Compound & Symmetry & Case & Theory & Remark & Result \\
\hline
gaseous Mo(O)HCl & - & name: chlorohydridooxomolybdenum & G0W0@ωB97X-D3(BJ)//ωB97X-D3(BJ) & not checked against measurements & binding energy of occupied level 1 (counted from the highest, with levels of like energy grouped) 9.8 eV; binding energy of occupied level 2 (counted from the highest, with levels of like energy grouped) 10.0 eV; binding energy of occupied level 3 (counted from the highest, with levels of like energy grouped) 11.7 eV; binding energy of occupied level 4 (counted from the highest, with levels of like energy grouped) 12.2 eV; binding energy of occupied level 5 (counted from the highest, with levels of like energy grouped) 12.3 eV; binding energy of occupied level 6 (counted from the highest, with levels of like energy grouped) 12.7 eV \\
Ga$_2$O$_3$ with an amorphous structure & - & O atom (bonded to 3 Ga; 3.05 Å from the defect) at interstitial H (charge -1; as H on metal; nearest metals Ga at 1.6 Å, Ga at 1.8 Å, Ga at 2.8 Å, Ga at 2.9 Å and Ga at 3.0 Å) & LAK on r²SCAN geometries & such values missed their lab check; a learned potential made the glass; usually not the lowest form at this charge & quadrupole coupling C_Q of ¹⁷O 5.31 MHz \\
clean TiN(100) surface & - & ordered monolayer of the alcohol C12H26O (R-OH → RO* + ½ H2, R = dodecyl), 4.48 molecules/nm², 2 per cell & r²SCAN+rVV10 on rev-vdW-DF2 geometries & this kind of calculation missed its lab check; such changes were mostly too negative & change in work function on coating 0.30 eV \\
bixbyite In$_2$O$_3$ & - & C dopant on an O site, charge +3, spin 1/2, about C1 symmetry, nucleus: In with 5 O at 2.11 to 2.18 Å, 3.32 Å from the atom with the most spin & HSE06 & this charge is never the stable one; the isotropic part lacks core polarization & principal ¹¹⁵In hyperfine value (smallest in size) 887 MHz; principal ¹¹⁵In hyperfine value (middle in size) 891 MHz; principal ¹¹⁵In hyperfine value (largest in size) 996 MHz \\
the aqueous oxidation of the Ge-Ge bond of Ge(GeH3)2(OH)-GeH3 (a cluster model of germanium) by H2O2 with NH3 & - & 3 further explicit waters, etchant at 1 mol/L, its parts already together, multistep oxidation & PBE0-D3(BJ)/SMD//B3LYP-D4 & this method missed its lab check; the change with temperature is unreliable; ωB97M-V's barriers for Ge and SiGe are far above those from measured etch rates & log10 of the Eyring rate per bond in s⁻¹ (80 °C, 1 mol/L of preassociated etchant) -2.8 \\
Y$_3$Al$_5$O$_{12}$ garnet & - & Cd dopant on an Y site & r2SCAN & - & distance from the Cd atom to its nearest neighbour, O (charge 0) 2.27 Å; displacement of the Cd atom from the lattice site (charge 0) 0.06 Å \\
stibnite Sb$_2$S$_3$ & Pnma & F interstitial defect, each chemical potential set to the energy per atom of the pure element & HSE06 & a lower state may be missing; the guest may have taken a host atom's site; not checked against measurements & formation energy with Fermi level at valence band top (charge +3) -3.67 eV \\
gas-phase dissociative ionization e⁻ + Mg(NHMe)(NEtMe) → Mg(NHMe)⁺ + NEtMe + 2 e⁻ & - & - & r²SCAN-D4//ωB97X-D3(BJ) & not checked against measurements & thermochemical threshold energy at 0 K 9.78 eV \\
F/Ir(100) with 20.4 F atoms nm⁻² adsorbed on the originally clean surface & - & reaction 1/2 F2(g) → F(surface), 1.18 nm² supercell & rev-vdW-DF2//r²SCAN+rVV10 & r2SCAN+rVV10 missed its lab check; a rebuilt layer, which a real surface needn't reach & mean reaction energy (from zero up to this coverage) -2.20 eV; mean reaction energy (from 13.6 per nm² up to this coverage) -1.58 eV \\
rutile SnO2 & P42/mnm & vacancy of O, net spin 1 μB at charge +1 and 0 μB at charge 0 & HISS & such values missed their lab check & relaxation energy (charge +1, from the geometry of charge 0) 1.10 eV; Huang Rhys factor (charge +1, from the geometry of charge 0) 40; effective phonon energy (charge +1, along the +1/0 configuration coordinate) 23 meV; relaxation energy (charge 0, from the geometry of charge +1) 0.86 eV; Huang Rhys factor (charge 0, from the geometry of charge +1) 29; effective phonon energy (charge 0, along the +1/0 configuration coordinate) 23 meV \\
A-type La$_2$O$_3$ & - & O vacancy complexed with a Hf dopant on a La site, charge -3, spin 1, on the O site with 4 La at a mean 2.39 Å, about Cs symmetry, nucleus: Hf with 3 O at 2.04 Å, part of the defect, 3.44 Å from the atom with the most spin & DD-PBE0 on HSE06 geometries & the ground state is unsure & net spin on the atom (in its Voronoi cell) 0.106 electrons \\
a-InGaO (In:Ga = 1:2) & - & Ga atom (bonded to 4 O; 3.14 Å from the defect) at interstitial H (charge -1; as H on metal; nearest metals Ga at 1.6 Å, Ga at 1.8 Å, Ga at 2.9 Å, Ga at 3.1 Å and In at 3.2 Å) & r2SCAN & such values missed their lab check; a learned potential made the glass; usually not the lowest form at this charge; includes a lasting rearrangement of the glass & quadrupole coupling C_Q of ⁷¹Ga 11.2 MHz; field-gradient asymmetry η 0.83 \\
hexagonal GaN & - & Ag interstitial defect, charge +2, spin 1/2, about Cs symmetry, nucleus: Ga with 4 N at 1.88 to 2.03 Å and 1 Ag at 2.53 Å, 4.24 Å from the atom with the most spin, mean of 2 alike & PBEsol on HSE06 geometries & the isotropic part lacks core polarization & isotropic ⁶⁹Ga hyperfine coupling a -9.22 MHz; axial ⁶⁹Ga hyperfine coupling b (A∥ = a + 2b) 0.60 MHz \\
a-InGaO (In:Ga = 1:5) & - & Ga atom (bonded to 4 O; 3.63 Å from the defect) (the higher in coupling of 2 such) at an O vacancy holding one H (charge -1; as H on metal; the missing O was bonded to 3 Ga; nearest metals Ga at 1.6 Å, Ga at 1.8 Å, Ga at 2.5 Å, Ga at 3.4 Å and Ga at 3.6 Å) & LAK on r²SCAN geometries & such values missed their lab check; a learned potential made the glass; metals trap two of the electrons, and in HSE06 such forms are almost never as stable as charge +1 & quadrupole coupling C_Q of ⁷¹Ga 32.9 MHz \\
extra F atom at an interstitial site near the amorphous HfO$_2$/amorphous InGa$_3$Zn$_2$O$_8$ interface & - & 5.4 Å deep in the amorphous InGa$_3$Zn$_2$O$_8$ measured from interface #1, number of bonds: 1 to Ga for charge +1 e, 2 to Zn for charge -1 e & HISS & one site in one model; a metastable level in HSE06; the same calculation in HSE06 missed its lab check & transition level above valence band of amorphous InGa3Zn2O8 (0/-1) 1.44 eV \\
otherwise hydrogen-covered germanium (110) face & - & band of the As-H stretch of AsH2 bonded to Ge (2 modes per cell) at the reacting site after the step AsH3(g) → AsH2* + H* (at two bonded surface atoms (bare Ge and bare Ge)), 1.4 nm² surface cell & PBEsol & not checked against measurements; the product may have lower forms & infrared intensity (per cell, field normal to the surface) 1.5 km/mol \\